First-principles data

TS2 of Al–As bond oxidation by H2O2(aq), Al(OH)2(H2O)–AsH2 model cluster of AlAs, 3 further explicit waters, etchant at 1 mol/L, multistep oxidation; at this point: 2 H transfers / ωB97M-V/SMD//B3LYP-D4 / Wiberg bond index of the Al–As bond to the leaving group: 0.81 / IAO partial charge of the central Al: 1.30 e / leaving-arsenic IAO charge: -0.29 e